Calculated properties

Within r²SCAN, TiV8W3 (P3m1) is found to have an absorptive part of the interband relative permittivity at 3 eV of 21 and an absorptive part of the interband relative permittivity at 5 eV of 16.
Within r²SCAN, Mg5Pt4Au (P4/mmm) is found to have an absorptive part of the interband relative permittivity at 0.5 eV of 66, an absorptive part of the interband relative permittivity at 0.75 eV of 49, an absorptive part of the interband relative permittivity at 1 eV of 27, an absorptive part of the interband relative permittivity at 1.25 eV of 22, an absorptive part of the interband relative permittivity at 1.5 eV of 17 and an absorptive part of the interband relative permittivity at 2 eV of 16.
Within r2SCAN+rVV10, Rb3Y2ZrS6 (C2/m) is found to have an absorptive part of the interband relative permittivity at 3 eV of 0.45 and an absorptive part of the interband relative permittivity at 5 eV of 3.1.
Within r²SCAN, YNi4P2 (P42/mnm) is found to have an absorptive part of the interband relative permittivity at 3 eV of 9.7 and an absorptive part of the interband relative permittivity at 5 eV of 8.1.
RbV3Sb5 (P6/mmm) was studied in r2SCAN+rVV10, where its absorptive part of the interband relative permittivity at 0.5 eV equals 20, its absorptive part of the interband relative permittivity at 0.75 eV equals 22, its absorptive part of the interband relative permittivity at 1 eV equals 21, its absorptive part of the interband relative permittivity at 1.25 eV equals 13, its absorptive part of the interband relative permittivity at 1.5 eV equals 11 and its absorptive part of the interband relative permittivity at 2 eV equals 12.
ReOs3 (P63/mmc) was studied in r²SCAN, where its absorptive part of the interband relative permittivity at 0.5 eV equals 161, its absorptive part of the interband relative permittivity at 0.75 eV equals 51, its absorptive part of the interband relative permittivity at 1 eV equals 27, its absorptive part of the interband relative permittivity at 1.25 eV equals 22, its absorptive part of the interband relative permittivity at 1.5 eV equals 16 and its absorptive part of the interband relative permittivity at 2 eV equals 14.
Within r²SCAN, MgCo2Si (P4/mmm) is found to have an absorptive part of the interband relative permittivity at 0.5 eV of 15, an absorptive part of the interband relative permittivity at 0.75 eV of 21, an absorptive part of the interband relative permittivity at 1 eV of 26, an absorptive part of the interband relative permittivity at 1.25 eV of 29, an absorptive part of the interband relative permittivity at 1.5 eV of 26 and an absorptive part of the interband relative permittivity at 2 eV of 22.
TaRuSi (Ima2) was studied in r²SCAN, where its absorptive part of the interband relative permittivity at 0.5 eV equals 65, its absorptive part of the interband relative permittivity at 0.75 eV equals 37, its absorptive part of the interband relative permittivity at 1 eV equals 31, its absorptive part of the interband relative permittivity at 1.25 eV equals 29, its absorptive part of the interband relative permittivity at 1.5 eV equals 25 and its absorptive part of the interband relative permittivity at 2 eV equals 26.
Within r²SCAN, ZrRhGa (P63/mmc) is found to have an absorptive part of the interband relative permittivity at 3 eV of 16 and an absorptive part of the interband relative permittivity at 5 eV of 8.3.
Within r²SCAN, Sc2Ir2Zn (C2/c) is found to have an absorptive part of the interband relative permittivity at 0.5 eV of 51, an absorptive part of the interband relative permittivity at 0.75 eV of 38, an absorptive part of the interband relative permittivity at 1 eV of 30, an absorptive part of the interband relative permittivity at 1.25 eV of 25, an absorptive part of the interband relative permittivity at 1.5 eV of 24 and an absorptive part of the interband relative permittivity at 2 eV of 21.
Within r²SCAN, Zr6Sn2P (P-62m) is found to have an absorptive part of the interband relative permittivity at 3 eV of 16 and an absorptive part of the interband relative permittivity at 5 eV of 7.5.
Within r2SCAN+rVV10, Au5Bi6 (C2/m) is found to have an absorptive part of the interband relative permittivity at 0.5 eV of 153, an absorptive part of the interband relative permittivity at 0.75 eV of 103, an absorptive part of the interband relative permittivity at 1 eV of 63, an absorptive part of the interband relative permittivity at 1.25 eV of 45, an absorptive part of the interband relative permittivity at 1.5 eV of 39 and an absorptive part of the interband relative permittivity at 2 eV of 24.
Ca6Ag5Ge (Cmmm) was studied in r²SCAN, where its absorptive part of the interband relative permittivity at 3 eV equals 4.7 and its absorptive part of the interband relative permittivity at 5 eV equals 3.7.
Within r²SCAN, Sr2ScTeO6 (R-3) is found to have an absorptive part of the interband relative permittivity at 3 eV of 1.0 and an absorptive part of the interband relative permittivity at 5 eV of 0.89.
Ta (Im-3m) was studied in r²SCAN, where its absorptive part of the interband relative permittivity at 3 eV equals 14 and its absorptive part of the interband relative permittivity at 5 eV equals 14.
Ba2Pd6CuP (R-3m) was studied in r²SCAN, where its absorptive part of the interband relative permittivity at 0.5 eV equals 46, its absorptive part of the interband relative permittivity at 0.75 eV equals 30, its absorptive part of the interband relative permittivity at 1 eV equals 33, its absorptive part of the interband relative permittivity at 1.25 eV equals 34, its absorptive part of the interband relative permittivity at 1.5 eV equals 24 and its absorptive part of the interband relative permittivity at 2 eV equals 12.
Pd2Pt5Ag (Pbam) was studied in r²SCAN, where its absorptive part of the interband relative permittivity at 3 eV equals 10 and its absorptive part of the interband relative permittivity at 5 eV equals 4.6.
Pb2Bi2Te5 (P-3m1) was studied in r2SCAN+rVV10, where its absorptive part of the interband relative permittivity at 0.5 eV equals 26, its absorptive part of the interband relative permittivity at 0.75 eV equals 22, its absorptive part of the interband relative permittivity at 1 eV equals 22, its absorptive part of the interband relative permittivity at 1.25 eV equals 24, its absorptive part of the interband relative permittivity at 1.5 eV equals 22 and its absorptive part of the interband relative permittivity at 2 eV equals 35.
IrVSe4 (Cm) was studied in r2SCAN+rVV10, where its absorptive part of the interband relative permittivity at 0.5 eV equals 8.8, its absorptive part of the interband relative permittivity at 0.75 eV equals 18, its absorptive part of the interband relative permittivity at 1 eV equals 7.4, its absorptive part of the interband relative permittivity at 1.25 eV equals 4.6, its absorptive part of the interband relative permittivity at 1.5 eV equals 6.5 and its absorptive part of the interband relative permittivity at 2 eV equals 11.
Within r²SCAN, Ba2EuReO6 (Fm-3m) is found to have an absorptive part of the interband relative permittivity at 3 eV of 0.09 and an absorptive part of the interband relative permittivity at 5 eV of 3.4.
YCo4Ga (F-43m) was studied in r²SCAN, where its absorptive part of the interband relative permittivity at 0.5 eV equals 97, its absorptive part of the interband relative permittivity at 0.75 eV equals 65, its absorptive part of the interband relative permittivity at 1 eV equals 32, its absorptive part of the interband relative permittivity at 1.25 eV equals 23, its absorptive part of the interband relative permittivity at 1.5 eV equals 22 and its absorptive part of the interband relative permittivity at 2 eV equals 25.
Ba5Si3F (I4/mcm) was studied in r²SCAN, where its absorptive part of the interband relative permittivity at 0.5 eV equals 3.0, its absorptive part of the interband relative permittivity at 0.75 eV equals 1.9, its absorptive part of the interband relative permittivity at 1 eV equals 2.7, its absorptive part of the interband relative permittivity at 1.25 eV equals 7.2, its absorptive part of the interband relative permittivity at 1.5 eV equals 15 and its absorptive part of the interband relative permittivity at 2 eV equals 15.
TiCu2 (I4/mmm) was studied in r²SCAN, where its absorptive part of the interband relative permittivity at 3 eV equals 13 and its absorptive part of the interband relative permittivity at 5 eV equals 11.
Y8AsP3S4 (R-3m) was studied in r²SCAN, where its absorptive part of the interband relative permittivity at 3 eV equals 5.2 and its absorptive part of the interband relative permittivity at 5 eV equals 7.2.